Computed values

DFT (r2SCAN) predicts that a neutral Pt vacancy (next to 1 Ge and 11 Pt) in Pt5Ge (space group C2/m) (36-atom cell) has an average outward displacement of the defect's nearest neighbors of -0.061 Å and a maximum change in position of a host atom of 0.107 Å.
DFT (r2SCAN) gives a neutral Co antisite on the Mg site (next to 12 Co, 3 Mg and 1 Nb) in Co8NbMg3 (space group P3m1) (36-atom cell) an average outward displacement of the defect's nearest neighbors of -0.039 Å and a maximum change in position of a host atom of 0.140 Å.
DFT (r2SCAN) gives a neutral vacancy on the Ir sublattice in Zn5Pd2Ir (space group I4/mmm) (32-atom cell) an average outward displacement of the defect's nearest neighbors of 0.029 Å and a maximum change in position of a host atom of 0.074 Å.
DFT (r2SCAN) predicts that a neutral vacancy on the Br sublattice (site 1 of 2) in NiSc7Br12 (space group R-3) (40-atom cell) has an average outward displacement of the defect's nearest neighbors of 0.206 Å and a maximum change in position of a host atom of 0.340 Å.
DFT-PBEsol gives a neutral vacancy on the Ga sublattice in Ga2Rh3Mn (space group P-3m1) (36-atom cell) an average outward displacement of the defect's nearest neighbors of -0.024 Å and a maximum change in position of a host atom of 0.065 Å.
hybrid DFT (HSE06) predicts that a neutral vacancy on the O sublattice in PtRbO6I (space group P312) (27-atom cell) has an average outward displacement of the defect's nearest neighbors of -0.058 Å and a maximum change in position of a host atom of 0.152 Å.
DFT-PBEsol predicts that a neutral Ag vacancy (site 1 of 2) in RbAgBr3 (space group I4/m) (30-atom cell) has an average outward displacement of the defect's nearest neighbors of 0.111 Å and a maximum change in position of a host atom of 0.149 Å.
DFT (r2SCAN) predicts that a neutral Sb vacancy in Au4InBiSb2 (space group I4/mmm) (32-atom cell) has an average outward displacement of the defect's nearest neighbors of -0.551 Å and a maximum change in position of a host atom of 1.427 Å.